DFT results

Compound & Symmetry & System & Method & Result \\
\hline
tetragonal ordered In₀.₁₂₅Ga₀.₂₅Al₀.₆₂₅N & P4̄m2, no. 115 & neutral Ga_{Al} (site 2 of 2), 32-atom supercell & HSE06 & average outward breathing displacement of the defect's nearest neighbours 0.049 Å; largest displacement of a host atom 0.049 Å \\
(100)-oriented tetragonal Sc₄Ga₂O surface & I4/mmm, no. 139 & 8.4 Å thick & GGA-PBEsol & surface energy γ 1.44 J m⁻² \\